Calculated properties

Ba6 Ni2 O1 S7 [C2] by r²SCAN (remark: doubtful: it includes the strain energy of another functional's geometry) => ΔE_mix vs. R-3c Ba3NiO4 and R-3c Ba3NiS4 46.30 meV per atom
Ba6 Ni2 O5 S3 [C2] by GGA-PBEsol (remark: doubtful: the cell and its end members may not have kept one structure) => ΔE_mix vs. R-3c Ba3NiO4 and R-3c Ba3NiS4 85.93 meV per atom